Simulation summary

compound; system; functional; remark; initial-state contribution to the O 1s binding energy shift from the average over O atoms in the defect-free film [eV]; initial-state O 1s core-level binding energy shift relative to the same atom in the defect-free structure [eV]
underdense amorphous InGaZnO4 of density 5.24 g/cm³; "O atom (bonded to 2 In and 2 Zn; 3.77 Å from the defect) at interstitial H (charge -1; as a hydroxyl; nearest metals Ga at 2.4 Å, Zn at 2.5 Å, Ga at 3.1 Å, Ga at 3.6 Å and Zn at 3.6 Å)"; r²SCAN; "not checked against measurements; a learned potential made the glass; it may ionize in a larger cell; metals trap two of the electrons, and in HSE06 such forms are almost never as stable as charge +1; includes a lasting rearrangement of the glass; without the cell's charged background, about 0.2 eV higher per unit of positive charge; with the core hole its sign may differ"; -0.25; -0.43